Computed values

SiO2 film on the Si(001) substrate in model 4, O atom (bonded to 2 Si at 1.60 Å with an angle of 148°; 3.4 Å from the defect's centre; 6.6 Å into the amorphous SiO2 from the interface) at a Si dangling bond (backed by three O) (charge 0; spin moment 1 μB; 3.3 Å into the amorphous SiO2 from the interface) in a stack; PBEsol ΔSCF on HSE06 geometries (remark: atoms' shifts narrowly missed their lab check; one small model of the interface); initial-state part of the O 1s shift (relative to the same atom without the defect): 0.02 eV; final-state (screening) part of the O 1s shift (relative to the same atom without the defect): -0.02 eV
AlNi (Pm-3m), V_Al defect; r2SCAN + dilute-defect thermodynamics (remark: this method missed its lab check on diffusion in compounds); effective (Arrhenius) formation energy at 300 °C (stoichiometric crystal): 1.80 eV; effective (Arrhenius) formation energy at 300 °C (0.2 at.% excess Al): 2.48 eV; effective (Arrhenius) formation energy at 300 °C (0.2 at.% excess Ni): 1.45 eV
C14 Laves phase BaNa2, r²SCAN geometry; HSE06 hybrid DFT (remark: a lower, magnetic state may exist); product ρλ of resistivity and mean free path (constant mean free path, along a): 29.7 ×10⁻¹⁶ Ω m²; product ρλ of resistivity and mean free path (constant mean free path, along c): 56.7 ×10⁻¹⁶ Ω m²; product ρλ of resistivity and mean free path (constant mean free path, from the conductivity's mean over directions): 35.3 ×10⁻¹⁶ Ω m²
grain boundary diffusion of Bi along the Σ5 (310)[001] symmetric tilt grain boundary in fcc Cu; RPBE (remark: the same calculation in r2SCAN missed its lab check); energy of the substitutional Bi above the most stable state of Bi there: 0.09 eV; energy of the pair of substitutional Bi and a vacancy on Cu sites above the most stable state of Bi there: 0.00 eV
AlSc (Pm-3m), jump of one host Al atom into a neighboring Al vacancy, jump distance 3.37 Å, fractional displacement (1, 0, 0); LAK + a wind-force scattering model (remark: the same calculation in r2SCAN missed its lab check; the scattering model may not suit this case; may depend on the cell's size; the crystal distorts easily, so it may depend on the cell; its sign is often wrong in transition metals); electron-wind coefficient K, the wind's effective charge times the resistivity (negative if pushed along the electron flow) (current along the jump): 141 μΩ cm
isolated neutral Mo–Tc atom pair, lowest-energy state found, with respect to the isolated atoms; scalar-relativistic CCSD(T) (remark: not checked against measurements); interaction energy (1.1 Å apart): 104.2 eV; interaction energy (1.2 Å apart): 60.20 eV; interaction energy (1.3 Å apart): 33.50 eV; interaction energy (1.4 Å apart): 17.29 eV; interaction energy (1.5 Å apart): 7.528 eV; interaction energy (2 Å apart): -2.792 eV
TiO2 in the rutile structure with Al on 2 of the Ti sites and 1 O site left vacant in 16 formula units, lowest-energy arrangement considered, +2% biaxial epitaxial strain, (110) film, space group Cm, ideal rutile axes ordered a ≤ b, single-domain state at 0 K with strain held fixed; r2SCAN+rVV10 with PBEsol's Born charges and ε∞ (remark: this method missed its lab check; the rutile cell can't hold a distortion that may lower it; for one orientation of the dopants; the cell is polar, so this may be a frozen ferroelectric's response; r2SCAN+rVV10 missed a lab check of how strain shifts anatase's soft mode; undoped rutile TiO2 comes out much too soft); polarization induced by 1 MV/cm (normal to the film, in the softer sense): 4.50 μC/cm²; energy density stored at 1 MV/cm (normal to the film, in the softer sense): 2.24 J/cm³
threefold-coordinated Si with back bonds to one Ge, one O and one Si near the interface of HfO2/SiO2 on Si-strained Si0.75Ge0.25(001), 0.6 Å into the Si0.75Ge0.25 from interface 1, the upper (001) face of Si0.75Ge0.25 against SiO2, total charge 0, reaction: Si-H + HF → Si-F + H2; r2SCAN meta-GGA (remark: one path at one site in one model; only H's modes are counted; not checked against measurements); zero-point correction to the forward barrier (with hydrogen): -0.082 eV; zero-point correction to the forward barrier (with deuterium): -0.058 eV; zero-point correction to the reverse barrier (with hydrogen): 0.081 eV; zero-point correction to the reverse barrier (with deuterium): 0.057 eV; zero-point correction to the reaction energy (with hydrogen): -0.163 eV; zero-point correction to the reaction energy (with deuterium): -0.115 eV
ferroelectric t-BaTiO3(001) (P4mm) between (001)-oriented platinum plates with no voltage across them, TiO2-terminated film of 17 cation planes under -1% biaxial strain, fcc Pt electrodes coherently strained to the film, sharp interfaces, monodomain; r2SCAN+rVV10 (remark: not checked against measurements; sensitive to the k-mesh; carriers spilled into the film in r2SCAN+rVV10, so barriers and fields reflect a pinned band edge, not the interface); out-of-plane electric field in the film (negative if it opposes the polarization): -2.4 MV/cm
3R-MoS2 (R3m), C on Mo's site; HSE06 hybrid DFT; distance from the C atom to its nearest neighbour, S (charge 0): 1.83 Å; displacement of the C atom from the lattice site (charge 0): 0.90 Å; distance from the C atom to its nearest neighbour, S (charge -1): 1.82 Å; displacement of the C atom from the lattice site (charge -1): 0.85 Å; distance from the C atom to its nearest neighbour, S (charge -2): 1.82 Å; displacement of the C atom from the lattice site (charge -2): 0.81 Å
2H-WS2 (P63/mmc) with Ta on 3.12% of the W sites (5.7×10²⁰ cm⁻³), bulk layered crystal, periodic array of neutral dopants, at the undoped r2SCAN+rVV10 lattice, no spin-orbit coupling; r2SCAN on r2SCAN+rVV10 geometries (remark: the same calculation in HSE06 missed its lab check); optical effective mass along c (undoped host with as many holes in rigid bands): 0.928 m_e; optical effective mass perpendicular to c (undoped host with as many holes in rigid bands): 0.704 m_e
1st TS of Si-O scission in SiO2 wet etching (etchant H2SO4, water solvent, cluster model Si(OSiH3)3-OH), 3 further explicit waters, etchant at 1 mol/L, its parts already together, associative path; at this point: Si-O forms and H transfer; B3LYP-D4/C-PCM; Si-O distance (bond to the leaving group): 1.785 Å; magnitude of the imaginary frequency: 128 cm-1; Si-O distance (forming bond): 2.160 Å; angle between the forming bond and the bond to the leaving group: 179 degrees
clean TiN(100) surface after uptake of 16.8 O atoms/nm², reaction H2O(g) → O(surface) + H2(g), 0.71 nm² slab cell; RPBE//r2SCAN+rVV10 (remark: not checked against measurements; a rebuilt layer, which a real surface needn't reach; the slab may be too thin); mean reaction energy (from zero up to this coverage): -0.52 eV
amorphous ternary oxide containing indium and gallium in a mole ratio of 1 to 2, O atom (bonded to 1 In and 2 Ga; 2.98 Å from the defect) at interstitial H (charge -1; as H on metal; nearest metals Ga at 1.5 Å, Ga at 2.2 Å, Ga at 2.8 Å, Ga at 3.1 Å and Ga at 3.7 Å); r2SCAN meta-GGA (remark: not checked against measurements; a learned potential made the glass; usually not the lowest form at this charge; includes a lasting rearrangement of the glass; without the cell's charged background, about 0.2 eV higher per unit of positive charge; with the core hole its sign may differ); initial-state O 1s binding-energy shift (relative to its element's mean in the defect-free film): -0.07 eV; initial-state O 1s binding-energy shift (relative to the same atom without the defect): -0.06 eV
bixbyite O3Y2, O_i defect, charge -1, spin 1/2, about C1 symmetry, nucleus: Y with 6 O at 2.24 to 2.30 Å, 4.21 Å from the atom with the most spin; PBEsol on HSE06 geometries (remark: this charge is never the stable one; the isotropic part lacks core polarization); isotropic ⁸⁹Y hyperfine coupling a: -2.77 MHz; axial ⁸⁹Y hyperfine coupling b (A∥ = a + 2b): -1.69 MHz
otherwise H-terminated Si(110), reaction GeCl4(g) → GeCl3* + Cl* (dissociative adsorption) at two bonded surface atoms (bare Si and bare Si), in-plane supercell area 1.25 nm²; transition-state theory on HSE06-D3(BJ)//r2SCAN+rVV10 with a ωB97M-V cluster correction (remark: r2SCAN+rVV10 missed its lab check on barriers); log10 of the rate constant of crossing the barrier in s⁻¹ (from the adsorbed state, 800 °C): 11.4; log10 of the rate constant of crossing the barrier in s⁻¹ (from the adsorbed state, 1000 °C): 11.5
amorphous Si2N2O slab bearing NH2 (1.7 nm⁻²), OH (3.4 nm⁻²) and NH (3.4 nm⁻²), reaction O-H* + Si3H8 → O-SiH2(SiH3)* + SiH4, in-plane cell area 1.18 nm²; r2SCAN+rVV10 (remark: one patch of a glass that a learned potential made; the slab has a lower form); H-Si distance at the transition state (a bond that the reaction forms): 2.19 Å; Si-O distance at the transition state (a bond that the reaction forms): 1.79 Å; O-H distance at the transition state (a bond that the reaction breaks): 1.04 Å; Si-Si distance at the transition state (a bond that the reaction breaks): 2.82 Å; lower bound on the transition state's imaginary frequency: 348 cm-1
extra Al atom in hydrogenated amorphous silicon carbide (SiC:H) with 42% H, total cell charge +3, mean over cells of the lowest-energy site; r2SCAN meta-GGA (remark: the glass is a bond-switching model); net spin moment: 0 μB
single Mo adatom on Zn-substituted Co(0001) (Zn in 1/4 of the top layer); transition-state theory on r2SCAN+rVV10 with RPBE's prefactor (remark: not checked against measurements; the added element's arrangement is assumed; the prefactor is assumed, and may be tenfold off); rate per path of exchange with a surface atom (25 °C): 3.7e-08 s⁻¹; rate per path of exchange with a surface atom (100 °C): 0.00049 s⁻¹; rate per path of exchange with a surface atom (250 °C): 25 s⁻¹; rate per path of exchange with a surface atom (400 °C): 9900 s⁻¹
substitutional Al on the W site in the W(110)/amorphous HfO2/W(110) stack with 6.2 extra O atoms per nm², electrode surface layer at interface 1, local coordination 2×O + 6×W, areal concentration 8.8×10¹³ cm⁻²; HSE06 hybrid DFT (remark: one site in one model); Bader charge of the Al atom: 1.82 e
Si2Ti (Fddd), free-standing 0.64 nm thick (001) film, slab of 3 atomic planes plus an ordered array of 5.1 chlorine adatoms per nm² on the upper face, indexed with a shortest and c longest; PBEsol on rescaled r2SCAN geometries; density of states at the Fermi level (per atom of the conductor): 0.774 states/(eV atom)
FSG (SiOF) with 7 at.% F (modeled as Si36F8O68), one Ne atom, one amorphous cell, at its Si11O11 ring bottleneck, nearest atom 2.17 Å from the center in the gas-free matrix, minimum penetrant–matrix distance Ne–O 2.53 Å; r2SCAN+rVV10 (remark: the glass is a bond-switching model); length of the hop over the barrier: 6.2 Å; largest net move of an atom of the glass in the hop over the barrier: 0.2 Å; barrier of that single hop from its shallower side (at coarser settings): 0.25 eV; barrier of that single hop from its deeper side (at coarser settings): 0.31 eV
tetragonal (P42/nmc) phase of ZrO2 doped with Lu on 6.25% of cation sites, with 1.56% of the O sites vacant for charge compensation, in-plane cell vectors of the polar phase's (001) plane scaled by -2% biaxial strain, own orientation of lowest energy, one special quasi-random Zr30Lu2O63 cell; DFT-LDA (remark: not checked against measurements); shortest edge of the pseudocubic cell: 4.926 Å; middle edge of the pseudocubic cell: 5.073 Å; longest edge of the pseudocubic cell: 5.111 Å
non-crystalline In–Ga–Zn oxide with [In]:[Ga]:[Zn] = 4:2:3, O atom (bonded to 1 In, 1 Ga and 1 Zn; 2.73 Å from the defect) at an O vacancy holding two H (charge +2; as one H on metal and a hydroxyl; the missing O was bonded to 2 In and 2 Ga; nearest metals Ga at 1.8 Å, Ga at 2.2 Å, In at 2.4 Å, In at 2.5 Å and Zn at 3.5 Å); r2SCAN meta-GGA (remark: not checked against measurements; a learned potential made the glass; without the cell's charged background, about 0.2 eV higher per unit of positive charge; with the core hole its sign may differ); initial-state O 1s binding-energy shift (relative to its element's mean in the defect-free film): 0.27 eV; initial-state O 1s binding-energy shift (relative to the same atom without the defect): 0.55 eV
S adatom at the Se surface of suspended single-layer Janus 2H-MoSSe; rev-vdW-DF2 (remark: not checked against measurements); binding energy of the free neutral atom to the sheet (positive if bound): 1.84 eV
the gas-phase dissociative electron attachment e⁻ + InH2Me → InH2⁻ + CH3; CCSD(T)//ωB97X-D3(BJ) (remark: not checked against measurements); thermochemical threshold energy at 0 K: 1.32 eV
monoclinic O2Zr (P21/c), V_O-V_O, charge -1, spin 1/2, on the O site with 4 Zr at a mean 2.21 Å and the O site with 4 Zr at a mean 2.21 Å, about Ci symmetry, nucleus: Zr with 6 O at 2.05 to 2.26 Å, 3.46 Å from the atom with the most spin, mean of 2 alike; DD-PBE0 on HSE06 geometries (remark: hardly checked against measurements for such a metal; the orbital term is left out, and may be large; the isotropic part lacks core polarization); axial ⁹¹Zr hyperfine coupling b (A∥ = a + 2b): -1.61 MHz
isolated neutral Mg–Co atom pair, lowest electronic state found, unrestricted calculation; scalar-relativistic Hartree-Fock (remark: unlike r2SCAN's); net number of unpaired spins (1.1 Å apart): 3; net number of unpaired spins (1.2 Å apart): 3; net number of unpaired spins (1.3 Å apart): 3; net number of unpaired spins (1.4 Å apart): 3; net number of unpaired spins (1.5 Å apart): 3; net number of unpaired spins (1.6 Å apart): 3
gaseous imidazole, C atom (bonded to H, C and N; the lower in binding energy of 2 such), molecule in vacuo; HSE06 ΔSCF on r2SCAN+rVV10 geometries; core-level C 1s binding energy (from the vacuum level, calibrated to one measured line): 290.89 eV; core-level C 1s binding-energy shift (relative to C bonded to 4 H in gaseous CH4): 0.05 eV
F-43m phase of SiGe with Pb-for-Ge substitution at 6.25% of the Ge positions (doping level 1.5×10²¹ cm⁻³), ordered-alloy model without spin-orbit coupling, periodic arrangement of neutral dopant atoms, undoped bulk r2SCAN cell dimensions; TASK on r2SCAN geometries (remark: not checked against measurements); dopant scattering potential for electrons (rms matrix element times cell volume, between states 1.13 Å⁻¹ apart and 0.07 eV from the band edge): 63 eV Å³
polar dissociation of an isolated PS2 molecule to PS⁺ and S⁻ by electron impact; B2GP-PLYP-D3(BJ)//ωB97X-D3(BJ) (remark: not checked against measurements); thermochemical threshold energy at 0 K: 9.04 eV
gaseous SiPh(OMe)3, name: trimethoxy(phenyl)silane; ωB97X-D3(BJ); zero-point energy: 6.039 eV